According to r2SCAN+U, NbW$_3$O$_8$ (space group Imm2) has a density of 9.02 g/cm³ and an energy above competing phases of 45 meV/atom.
At the r²SCAN level, NbMnAuSnSi (space group Pm) shows a density of 9.22 g/cm³, an energy above competing phases of 180 meV/atom, a cohesive energy of 4.44 eV/atom and a states at Fermi level of 0.44 per eV per atom.
According to r²SCAN, Ba2LuO3(O2) (space group Pmmn) has a density of 6.58 g/cm³, an energy above competing phases of 79 meV/atom, a cohesive energy of 5.49 eV/atom and a states at Fermi level of 0.09 per eV per atom.
According to r²SCAN, orthorhombic LaInO$_3$ (space group Pnma) has a density of 7.12 g/cm³, an energy above competing phases of -31 meV/atom and a cohesive energy of 5.77 eV/atom.
According to r2SCAN+U, IrV$_2$O$_6$ (space group P4$_2$/mnm) has a density of 7.08 g/cm³ and a states at Fermi level of 0.179 per eV per atom.
According to r²SCAN, SrCa$_4$Si$_2$ (space group P2$_1$/m) has a density of 2.30 g/cm³, an energy above competing phases of 29 meV/atom, a cohesive energy of 3.22 eV/atom and a states at Fermi level of 0.13 per eV per atom.
At the r²SCAN level, BaNi$_2$P$_2$ (space group I4/mmm) shows a density of 5.73 g/cm³, a cohesive energy of 4.51 eV/atom and a states at Fermi level of 0.664 per eV per atom.
According to r2SCAN+rVV10, Cu$_2$HfS$_3$ (space group Cmc2$_1$) (nonmagnetic calculation) has a density of 6.31 g/cm³ and a cohesive energy of 5.06 eV/atom.
At the r²SCAN level, LaMnFeCrN$_4$ (space group Cc) shows a density of 5.71 g/cm³, an energy above competing phases of 158 meV/atom, a cohesive energy of 5.02 eV/atom and a states at Fermi level of 0.09 per eV per atom.
According to r2SCAN+rVV10, ScGaSb$_2$ (space group R3m) has a density of 5.54 g/cm³, an energy above competing phases of 54 meV/atom, a cohesive energy of 3.82 eV/atom and a states at Fermi level of 0.12 per eV per atom.
According to r²SCAN, luzonite-type Ga$_{0.75}$Al$_{0.25}$As has a density of 4.88 g/cm³, an energy above competing phases of 3 meV/atom and a cohesive energy of 3.44 eV/atom.
According to r²SCAN, ScAlTiO5 (space group Pnnm) has a density of 3.15 g/cm³, an energy above competing phases of 100 meV/atom and a cohesive energy of 6.70 eV/atom.
At the r2SCAN+rVV10 level, Sc$_3$Si$_4$Bi$_3$ (space group C2/m) shows a density of 6.33 g/cm³, an energy above competing phases of 66 meV/atom, a cohesive energy of 4.42 eV/atom and a states at Fermi level of 0.35 per eV per atom.
At the r²SCAN level, BaCrHfO$_6$ (space group Pc) shows a density of 6.10 g/cm³, an energy above competing phases of 70 meV/atom and a cohesive energy of 6.13 eV/atom.
At the r2SCAN+rVV10 level, Ge$_2$S$_3$F$_2$ (space group C222$_1$) shows a density of 3.27 g/cm³, an energy above competing phases of 13 meV/atom and a cohesive energy of 3.90 eV/atom.
According to r2SCAN+rVV10, Cr2As (space group P4/nmm) has a density of 6.47 g/cm³, a cohesive energy of 3.71 eV/atom and a states at Fermi level of 0.499 per eV per atom. As measured, it has a density of 7.04 g/cm³ (tetragonal, 298 K).
At the r²SCAN level, MnHfN$_2$ (space group I4$_1$/amd) shows a density of 9.61 g/cm³, an energy above competing phases of 6 meV/atom, a cohesive energy of 6.12 eV/atom and a states at Fermi level of 0.16 per eV per atom.
At the r²SCAN level, SrCu$_2$Sn$_2$Bi$_4$ (space group P1) shows a density of 7.93 g/cm³, an energy above competing phases of 34 meV/atom, a cohesive energy of 3.01 eV/atom and a states at Fermi level of 0.20 per eV per atom.
According to r²SCAN, Ti$_2$Zn$_3$Si (space group Fmmm) has a density of 5.98 g/cm³, an energy above competing phases of 42 meV/atom, a cohesive energy of 3.47 eV/atom and a states at Fermi level of 0.45 per eV per atom.
According to r²SCAN, BaZn$_4$O$_5$ (space group Pmn2$_1$) has a density of 6.03 g/cm³, an energy above competing phases of 27 meV/atom and a cohesive energy of 4.07 eV/atom.
According to r²SCAN, GaHf3N5 (space group P21/m) has a density of 9.87 g/cm³, an energy above competing phases of 33 meV/atom and a cohesive energy of 6.67 eV/atom.
According to r2SCAN+rVV10, Hf3MoAs6 (space group Pmc21) has a density of 9.79 g/cm³, an energy above competing phases of 48 meV/atom, a cohesive energy of 5.22 eV/atom and a states at Fermi level of 0.21 per eV per atom.
According to r2SCAN+rVV10, MgWSe$_4$ (space group I$\bar{4}$) has a density of 5.05 g/cm³ and a cohesive energy of 4.04 eV/atom.
According to r²SCAN, BaZnSbTe4 (space group P-1) has a density of 5.44 g/cm³, an energy above competing phases of 79 meV/atom and a cohesive energy of 2.91 eV/atom.